{"formula": "underdense amorphous InGaZnO4 of density 4.75 g/cm³", "case": "O atom (bonded to 2 Ga and 1 Zn; 3.74 Å from the defect) at interstitial H (charge -1; as a hydroxyl; nearest metals Zn at 2.5 Å, In at 2.7 Å, In at 2.7 Å, Ga at 2.9 Å and Ga at 3.6 Å)", "xc": "HSE06 on r2SCAN geometries", "remark": "such values missed their lab check; a learned potential made the glass; it may ionize in a larger cell; metals trap two of the electrons, and in HSE06 such forms are almost never as stable as charge +1", "NQCC C_Q for ¹⁷O [MHz]": 4.27}